DFT results

Cs2SnF6 [P-3m1] was studied in r²SCAN, where its highest phonon frequency equals 577 cm-1, its highest longitudinal phonon frequency at gamma equals 577 cm-1, its mean phonon frequency equals 218 cm-1, its Debye temperature of the mean phonon frequency equals 418 K, its widest phonon gap equals 171 cm-1 and its zero point energy equals 40.5 meV/atom.